DFT results

LAK with a full core hole on r2SCAN geometries run on amorphous InGaZnO4 of low density (5.24 g/cm³), O atom (neighbours Ga at 1.90 Å (which has 4 O), Ga at 1.96 Å (3 O), Ga at 1.99 Å (4 O); 2.03 Å from the defect) at an O vacancy (charge 0; the missing O was bonded to 2 Ga and 1 Zn; nearest metals Ga at 1.7 Å, Ga at 1.8 Å, Zn at 1.9 Å, Zn at 2.9 Å and Zn at 3.6 Å), 1 eV broadening, energy scale calibrated to ZnO's measured peak (remark: such values missed their lab check; a learned potential made the glass) finished: leading-edge position of the O K-edge XAS at σ_abs = 0.25 Mb = 531.92 eV, O K-edge absorption centroid position in the 528–548 eV window = 538.38 eV, oxygen K-edge absorption peak energy (1st of 3 peaks) = 534.3 eV, E_peak (O K-edge XAS, 2nd of 3 peaks) = 536.8 eV, E_peak (O K-edge absorption, peak 3 of 3) = 547.2 eV